Simulation summary

Formula, System, Method, Remark, "Generalized coordinate change ΔQ, charge states 0/-1 [amu^½ Å]", Maximum displacement of any atom between the q = 0 and q = -1 geometries [Å]
germanium, "As–vacancy pair (E center) (As_Ge–V_Ge), total spin moment of 1 μB in the 0 charge state and 0 μB in the -1 charge state", HISS, the spin is unsure, 3.45, 0.31